formula & symmetry & system & theory & result \\
\hline
Mg$_{3}$GaSn$_{4}$ & No. 47 & neutral interstitial hydrogen, 32-atom host supercell & HSE06 & mean density of states in a window of roughly ±0.4 eV centred on E$_{F}$ 0.371 states/eV per atom \\
rock-salt lanthanum monotelluride & No. 225 & - & BEEF-vdW & mean density of states in a window of roughly ±0.4 eV centred on E$_{F}$ 0.902 states/eV per atom \\
Ti$_{2}$RhCo$_{5}$ & No. 139 & neutral cobalt on the titanium site, 32-atom host supercell & N12 & mean density of states in a window of roughly ±0.4 eV centred on E$_{F}$ 1.372 states/eV per atom; DOS spin polarization near E$_{F}$ -24.34 %; cell spin magnetic moment 17.29 μB; largest local spin magnetic moment μ$_{spin}$ 1.633 μB \\
MgYZn2In & F222 & - & r2SCAN & mean density of states in a window of roughly ±0.4 eV centred on E$_{F}$ 0.426 states/eV per atom \\
V2W3CN4 & P3m1 & neutral W vacancy (site 3 of 3), 40-atom cell & HSE06 & mean density of states in a window of roughly ±0.4 eV centred on E$_{F}$ 0.129 states/eV per atom \\
IrNiO$_{4}$ & No. 109 & - & LDA & mean density of states in a window of roughly ±0.4 eV centred on E$_{F}$ 0.672 states/eV per atom; largest local spin magnetic moment μ$_{spin}$ 0.000 μB \\
Hf3Zr3NiBi2 & P31m & neutral Zr vacancy, 27-atom cell & HSE06 & mean density of states in a window of roughly ±0.4 eV centred on E$_{F}$ 0.587 states/eV per atom \\
Ca$_{2}$Pd$_{3}$Zn & No. 166 & - & HSE06 & mean density of states in a window of roughly ±0.4 eV centred on E$_{F}$ 0.271 states/eV per atom \\
Ca$_{2}$Pd$_{4}$InSb$_{3}$ & No. 115 & neutral antimony vacancy defect (4-fold site), 30-atom host supercell & HSE06 & mean density of states in a window of roughly ±0.4 eV centred on E$_{F}$ 0.418 states/eV per atom \\
ZrRhZnIn & No. 216 & neutral zinc on the indium site, 32-atom host supercell & AM05 & mean density of states in a window of roughly ±0.4 eV centred on E$_{F}$ 0.473 states/eV per atom \\
Ba$_{2}$Mg$_{2}$Ga & No. 15 & neutral gallium interstitial, 40-atom host supercell & HSE06 & mean density of states in a window of roughly ±0.4 eV centred on E$_{F}$ 0.523 states/eV per atom \\
MgLaAu4Zn2 & R-3m & - & PBEsol & mean density of states in a window of roughly ±0.4 eV centred on E$_{F}$ 0.417 states/eV per atom \\